Calculated properties

At the DFT-r2SCAN level, Ba2Ca4SeS5 (C2/m) shows an average distance d_avg from S to the 6 nearest atoms of 3.001 Å and an average distance d_avg from Se to the 6 nearest atoms of 3.052 Å.
According to DFT-r2SCAN, MgLu2O4 (#64) (remark: doubtful) has a hole effective mass mh* harmonically averaged over directions of 2.183 m_e.